Calculated properties

TaNb3N4 (P3m1), at 3 GPa by PW91 -> calculated bandgap energy 0.00 eV
RuNi (P4/mmm) by MACE-MPA-0 (machine-learned potential) -> volume per atom 12.5 Å³ per atom
ZnLa4As4O (P-43m), -3% isotropic strain within the (001) plane by PBEsol0 -> calculated bandgap energy 0.00 eV
Sn2TiZrS8 (P2/m), at the lattice parameters of ZrTiSn2Se8 by PBE -> calculated bandgap energy 0.00 eV